r2SCAN predicts that Y-site vanadium in cubic Y2O3 (on the 24d site with 6 O neighbours at a mean 2.28 Å) has a Q_Bader(V), q = +2 of 2.32 e, a Q_Bader(V), q = +1 of 2.16 e, a Q_Bader(V), q = 0 of 1.92 e and a Q_Bader(V), q = -1 of 1.51 e. r2SCAN gives Ta-site vanadium in B-Ta2O5 (remark: this charge state isn't settled) a Q_Bader(V), q = +2 of 2.34 e. r2SCAN predicts that vanadium (V, which isn't a vacancy) on In's site in wurtzite InN (space group P63mc) has a Q_Bader(V), q = +2 of 2.01 e. r²SCAN+rVV10 gives vanadium (V, which isn't a vacancy) on Mo's site in 2H-MoS2 (space group P63/mmc) a Q_Bader(V), q = -1 of 1.45 e. r2SCAN gives Ge-site vanadium in zincblende Ge0.5Si0.5 (space group F-43m) (remark: this charge state isn't settled) a Q_Bader(V), q = 0 of 0.93 e.